Task: estimate the r2SCAN+rVV10 with HSE06 band edges result for the point defect Si_{Al} in silver gallium aluminum selenide (Ag2GaAlSe4) [I-4, No. 82] (in the growth that favours it most).
Answer: formation energy (E_F = E_g/2) 0.51 eV

Q: What does r2SCAN with HSE06 band edges give for the point defect v_{O} in Sr7HfB6O18 [R-3, No. 148] (site 18f at 0.01 0.74 0.8, in the growth that favours it most)?
A: The formation energy (E_F = E_g/2) is 1.61 eV.

Q: What does r2SCAN+rVV10 with HSE06 band edges give for the point defect Li_{i} in rock-salt SrTe (in the growth that favours it most)?
A: The formation energy (E_F = E_g/2) is -0.36 eV.

Q: What does r2SCAN with HSE06 band edges give for the point defect Cl_{O} in scheelite-type TcKO4 (in the growth that favours it most)?
A: The formation energy (E_F = E_g/2) is 1.26 eV.

Q: What does r2SCAN with HSE06 band edges give for the point defect v_{As} in ordered GaSb0.125As0.875 [F-43m, No. 216] (site 24g at 0.0 0.25 0.25, in the growth that favours it most) (remark: further charges may be stable)?
A: The formation energy (E_F = E_g/2) is 2.24 eV.

Q: What does r2SCAN with HSE06 band edges give for the point defect Al_{Ga} in ordered Ga0.5Al0.5P [P-4m2, No. 115] (in the growth that favours it most)?
A: The formation energy (E_F = E_g/2) is -0.02 eV.

Task: estimate the r2SCAN with HSE06 band edges result for the point defect O_{Te} in CoGeTe [Pbca, No. 61] (in the growth that favours it most).
Answer: formation energy (E_F = E_g/2) 3.09 eV

Q: What does r2SCAN with HSE06 band edges give for the point defect O_{N} in calcium palladium nitride (Ca4PdN2) [Cmcm, No. 63] (in the growth that favours it most) (remark: further charges may be stable)?
A: The formation energy (E_F = E_g/2) is 0.06 eV.

Task: estimate the r2SCAN with HSE06 band edges result for aluminum-site samarium in Al₂GeO₄F₂ [No. 62] (under the most favorable growth conditions for the defect).
Answer: formation energy (E_F = E_g/2) 3.26 eV

Q: What does r2SCAN+rVV10 with HSE06 band edges give for interstitial Se in 1T-ZrSe2 [P-3m1] (in the growth that favours it most) (remark: further charges may be stable)?
A: The formation energy (E_F = E_g/2) is 1.59 eV.

Task: estimate the r2SCAN with HSE06 band edges result for the point defect Zn_{Cd} in ordered Cd0.25Zn0.75O [Pmn21, No. 31] (in the growth that favours it most) (remark: Its formation energy is below zero at every Fermi level, so either the crystal takes up this defect in bulk, or a competing phase that would limit it isn't listed).
Answer: formation energy (E_F = E_g/2) -0.11 eV

Task: estimate the r2SCAN with HSE06 band edges result for Li on Cd's site in CuCdGaS3 [Cm] (in the growth that favours it most).
Answer: formation energy (E_F = E_g/2) -0.08 eV

Task: estimate the r2SCAN+rVV10 with HSE06 band edges result for interstitial H in AgIn2PSe2 [I-4m2] (in the growth that favours it most).
Answer: formation energy (E_F = E_g/2) 1.22 eV

Task: estimate the r2SCAN with HSE06 band edges result for the point defect Se_{Cl} in cubic antiperovskite Na3OCl (in the growth that favours it most) (remark: further charges may be stable).
Answer: formation energy (E_F = E_g/2) 0.14 eV

Q: What does r2SCAN+rVV10 with HSE06 band edges give for the point defect H_{i} in cesium terbium zinc selenide (CsTbZnSe3) [Cmcm, No. 63] (in the growth that favours it most)?
A: The formation energy (E_F = E_g/2) is 2.02 eV.

Q: What does r2SCAN with HSE06 band edges give for the point defect Bi_{i} in bismuth platinum oxide (Bi2Pt2O7) [Fd-3m, No. 227] (in equilibrium with the phases into which the crystal would decompose) (remark: further charges may be stable)?
A: The formation energy (E_F = E_g/2) is 6.53 eV.

Task: estimate the r2SCAN with HSE06 band edges result for the point defect H_{i} in scandium indium oxide (Sc4In2O9) [P-3c1, No. 165] (in the growth that favours it most).
Answer: formation energy (E_F = E_g/2) 0.86 eV

Q: What does r2SCAN with HSE06 band edges give for the point defect v_{Se} in HgCu2SiSe4 [Pmn21, No. 31] (site 4b at 0.23 0.16 0.36, in the growth that favours it most)?
A: The formation energy (E_F = E_g/2) is 1.14 eV.

Q: What does r2SCAN with HSE06 band edges give for N on As's site in wurtzite AlAs [P63mc] (in the growth that favours it most)?
A: The formation energy (E_F = E_g/2) is 2.10 eV.

Q: What does r2SCAN with HSE06 band edges give for the point defect O_{i} in cotunnite HfO2 (in the growth that favours it most)?
A: The formation energy (E_F = E_g/2) is 3.63 eV.

Task: estimate the r2SCAN+rVV10 with HSE06 band edges result for the point defect Si_{Ga} in indium gallium sulfide (InGaS3) [Cmc21, No. 36] (in the growth that favours it most) (remark: further charges may be stable).
Answer: formation energy (E_F = E_g/2) -0.16 eV

Task: estimate the r2SCAN with HSE06 band edges result for the point defect Ge_{As} in Ba3As2P4O16 [C2/c, No. 15] (in the growth that favours it most).
Answer: formation energy (E_F = E_g/2) 1.32 eV

Q: What does r2SCAN with HSE06 band edges give for Cl on O's site in Ag2Zr(SeO3)2F2 [Cmce] (site 8f at 0 0.24 0.92, in equilibrium with the phases into which the crystal would decompose)?
A: The formation energy (E_F = E_g/2) is 1.22 eV.

Task: estimate the r2SCAN with HSE06 band edges result for the point defect I_{Se} in marcasite-type FeSe2 (in the growth that favours it most).
Answer: formation energy (E_F = E_g/2) 2.95 eV